LDA on r²SCAN+rVV10 geometries gives H dopant on the O site at the 180° (010) domain wall in orthorhombic Pca2_1 HfO2 (Pbca-like wall, tetragonal distortion reversed, polar layers in registry, charge state +1, defect at (0.25, 0.25, 0.25) in the nonpolar parent cell, 4-fold coordinated O site, one defect per 53 Å² of wall area) (remark: not checked against measurements; uncorrected for its images' field, which can attract the wall) a defect-to-DW binding energy (positive means attraction) of -0.001 eV and a magnitude of the defect energy difference between the two domains of 0.000 eV. r²SCAN+rVV10 predicts that a bilayer of WSSe (Se-W-S from the bottom) on WSe2 with its upper layer shifted 5/12 of the cell's long diagonal from AbA AcA stacking (sites lettered from the bottom, anions in capitals, strained to a common lattice, AbA BaB is at 1/3) (remark: not checked against measurements) has a total energy relative to the AbA BaB configuration of 10.68 meV per unit cell, an interlayer spacing d (between the facing atomic planes) of 3.347 Å and a dipole potential step (upper vacuum relative to lower vacuum) of -701.7 mV. PBEsol gives diffusion of the interstitial H along the Σ5 (310)[001] symmetric tilt grain boundary in CsCl-type NiAl (remark: not checked against measurements) an E_seg relative to the same defect in bulk NiAl (negative = bound) of -0.75 eV. RPBE on r²SCAN+rVV10 geometries gives one Zn atom on free-standing monolayer h-BN with a six-atom hole (one ring) (remark: the same calculation in r2SCAN+rVV10 missed its lab check) an Eb at the lowest-energy site, relative to the free atom (positive = bound) of 1.66 eV and a ΔE at the most stable site, relative to an adatom on the defect-free sheet of -1.76 eV. r²SCAN+rVV10 predicts that an m-Hf0.5Zr0.5O2 (-101) slab in vacuum (P21/c, 8 cation layers) (1 HF adsorbed on each side of the slab per 35 Å² cell, alternating Hf and Zr cation planes) (remark: not checked against measurements) has an expansion (+) or contraction (−) of the 1–2 cation layer spacing relative to bulk (numbering starts at the outermost layer, both faces averaged) of -5.7 %, an expansion (+) or contraction (−) of the 2–3 cation layer spacing relative to bulk (numbering starts at the outermost layer, both faces averaged) of 3.6 %, an expansion (+) or contraction (−) of the 3–4 cation layer spacing relative to bulk (numbering starts at the outermost layer, both faces averaged) of 0.4 % and an expansion (+) or contraction (−) of the 4–5 cation layer spacing relative to bulk (numbering starts at the outermost layer, both faces averaged) of 0.1 %. scalar-relativistic LDA predicts that a two-atom system of uncharged Mg and Br in free space (lowest-energy state found, zero impact parameter, as a function of c.m. collision energy) (remark: not checked against measurements; the basis may hold a barely bound electron too tightly) has a distance of closest approach r0 at E = 300 eV of 0.695 Å. r2SCAN predicts that an H atom (of a hydroxyl; nearest O at 0.973 and 2.20 Å; its O has In at 2.12 Å (which has 5 O), Zn at 2.17 Å (5 O), In at 2.37 Å (6 O)) at interstitial H (charge +1; as a hydroxyl; nearest metals Ga at 2.6 Å, Zn at 2.7 Å, In at 2.7 Å, In at 3.0 Å and In at 3.0 Å) in amorphous InGaZnO4 (cooled at 270 K/ps) (remark: such values missed their lab check, which had only other elements; a learned potential made the glass; includes a lasting rearrangement of the glass) has a ²H NMR quadrupolar coupling parameter C_Q of 0.273 MHz and an EFG tensor asymmetry of 0.02. r²SCAN+rVV10//rev-vdW-DF2 gives the reaction SiCl* → Cl* + Si* on Si-terminated tetragonal MoSi2(112) precovered with 4.8 Si per nm² (cell cross-section 1.24 nm^2) (remark: the same calculation in rev-vdW-DF2 missed its lab check on clean surfaces' barriers; the barrier may be far too high, as the path may not begin at the reactant's lowest pose; the surface itself rearranges; a lower path, on which other bonds change too, may exist) a barrier height from the adsorbed reactant to the transition state of 1.23 eV. PW6B95-D3(BJ)//ωB97X-D3(BJ) predicts that an intermediate in the gas-phase oxidative addition of SiH4 to RhCl(CO) to give RhH(SiH3)Cl(CO) (triplet, with both the old and the new bonds, off the path) (remark: not checked against measurements) has an enthalpy minus the summed enthalpies of the isolated reactants, all at 298 K of -52.3 kJ/mol. r²SCAN with semicore states predicts that an O atom (bonded to 2 Ga and 1 Zn at 1.81 to 1.99 Å) in amorphous phase of In-Ga-Zn-O with 2:2:1 cation stoichiometry (pristine, quenched model 8) (remark: such values missed their lab check; a learned potential made the glass) has a ¹⁷O quadrupolar coupling constant C_Q of 5.03 MHz. PBEsol gives TiC (amorphous) (melt-and-quench method) (remark: some light atoms bonded to each other; not fully relaxed; a learned potential made the glass) a smallest distance between two carbon atoms of 1.38 Å, a minimum C–Ti interatomic distance of 1.94 Å and a smallest distance between two titanium atoms of 2.50 Å. PBEsol ΔSCF on r²SCAN+rVV10 geometries gives a surface O atom (bonded to 3 Hf, and to Hf of the adsorbate; 0.9 Å below the adsorbate-free surface's top heavy atom) beside the adsorbed product of the step O-H* + O-HfBr3* → (O)2HfBr2* + HBr (earlier: HfBr4 binds at O-H and loses Br as HBr) on (-111)-oriented monoclinic HfO2 after surface hydroxylation (2.3 × 10¹⁴ terminal and 2.3 × 10¹⁴ bridging OH groups/cm²) (coverage = 0.76/nm2) (remark: its lab check passed, but had no case like this; the product may have lower forms) a binding energy Eb of the oxygen 1s level with respect to the vacuum level of the surface without adsorbates (calibrated to one measured line) of 535.51 eV and a binding energy offset of the oxygen 1s photoemission peak from the substrate's own peak of 0.16 eV. HSE06 gives a C_N-C_Si pair in β-silicon nitride (charge 0, spin 1/2, on the N site with 3 Si at a mean 1.73 Å, about Cs symmetry, nucleus: N with 3 Si at 1.73 to 1.74 Å, 2.85 Å from the atom with the most spin, mean of 2 alike) a p contribution to the site's PAW-sphere spin magnetisation of 0.035 electrons. HSE06 on r²SCAN geometries predicts that an O atom (bonded to 2 In and 2 Zn; 3.11 Å from the defect) at interstitial H (charge +1; as a hydroxyl; nearest metals Zn at 2.4 Å, Zn at 2.6 Å, In at 2.7 Å, In at 2.9 Å and Zn at 3.0 Å) in amorphous phase of In-Ga-Zn-O with 5:1:6 cation stoichiometry (remark: such values missed their lab check; a learned potential made the glass) has a ¹⁷O quadrupolar coupling constant C_Q of -2.69 MHz. B3LYP-D4/C-PCM gives the OH⁻-induced splitting of the Si–N bond of the water-solvated silicon nitride cluster Si(NH2)2F-NHSiH3 (associative pathway, 2 additional explicit waters, etchant concentration 1 mol/L) (remark: this method missed its lab check; ωB97M-V's Si-N barriers are far below those from measured etch rates) an increase in Gibbs energy at 25 °C across the pair of points setting the barrier in ωB97M-V of 53.7 kJ/mol. rev-vdW-DF2 predicts that an adlayer of CH2CHCH2 on Ir(111) (1.03 nm² cell) (remark: lies above a mixture of thinner and denser layers in rev-vdW-DF2) has a Φ(θ = 5.8 nm⁻²) of 4.13 eV and a mean Bader charge per adsorbate at 5.8 per nm² of -0.20 e. r²SCAN molecular dynamics predicts that one impact of a neutral 8 eV He atom on adsorbate-free W(100) (projectile launched perpendicular to the surface, aimed to miss top-layer tungsten by 0.42 Å and tungsten 1.5 Å deep by 1.76 Å, 0 K substrate, depths taken from the highest host atom, negative above it) (remark: one trajectory, not a mean) has a slab kinetic energy at 0.7 fs of 0.00 eV, a slab kinetic energy at 4 fs of 0.00 eV, a slab kinetic energy at 7.3 fs of 0.00 eV, a slab kinetic energy at 10.7 fs of 0.00 eV, a slab kinetic energy at 13.7 fs of 0.10 eV and a slab kinetic energy at 16.4 fs of 0.42 eV. PBEsol + dilute-defect thermodynamics gives interstitial Al in Ni5Al3 (Cmmm) (Al-Ni dumbbell on Ni's site, oriented about ⟨100⟩, with the a axis shorter than b) (remark: not checked against measurements) an Arrhenius formation energy at 300 °C at exact stoichiometry of 4.38 eV, an effective formation energy at 300 °C with 0.2 at.% excess Al of 4.10 eV and an effective formation energy at 300 °C with 0.2 at.% excess Ni of 4.65 eV. optB88-vdW//rev-vdW-DF2 gives the step in which adsorbed CH3CO and adsorbed O react to give adsorbed CH2CO and adsorbed OH on Ni(111) (remark: not checked against measurements) a ΔE_rxn (species adsorbed separately) of 0.50 eV. rev-vdW-DF2//r²SCAN+rVV10 gives butanal adsorbed on bare monoclinic WO3(001) (undissociated, 0.92 molecules/nm²) an energy of adsorption, negative when adsorption is favorable of -1.20 eV. ωB97X-D3(BJ) gives gaseous Ru(NHSiH2NHSiH2CH2CH3)Cp(CO)2 a net dipole moment of 4.52 D. r2SCAN gives HfO2 (polar orthorhombic, Pca2_1) co-doped with Al on 12.5% and Ge on 6.25% of cation sites, with charge-compensating vacancies on 3.12% of the O sublattice (relaxed lattice parameters and positions (zero stress), one Hf26Al4Ge2O62 SQS, no configurational averaging) (remark: not checked against measurements; the polar phase is strongly distorted) a cell length a of 5.237 Å, a lattice parameter b of 4.991 Å and a unit-cell edge c of 5.005 Å. DD-PBE0 on HSE06 geometries gives a v_Si-F_i pair in 4H-silicon carbide (4H polytype, charge 0, spin 3/2, on the hexagonal site of Si, about Cs symmetry, nucleus: F with 1 C at 1.44 Å, part of the defect, 2.45 Å from the atom with the most spin) (remark: a state with opposed spins is lower; not HSE06's ground state) an isotropic ¹⁹F hyperfine coupling constant of 356 MHz, an anisotropic ¹⁹F hyperfine constant b (A∥ = a + 2b) of -18.6 MHz and a local spin population from Voronoi analysis of 0.132 electrons. r²SCAN+rVV10 predicts that a single C atom adsorbed on a suspended 2H-MoS2 monolayer (remark: the same atoms are lower as another defect; such values missed their lab check) has an E(2+/+) - E_VBM of -0.31 eV, an E_CBM - E(2+/+) of 2.08 eV, an ε(+2/+1) − E_vac of -6.47 eV, an E(+/0) - E_VBM of 0.58 eV, an E_CBM - E(+/0) of 1.19 eV and an ε(+1/0) − E_vac of -5.58 eV.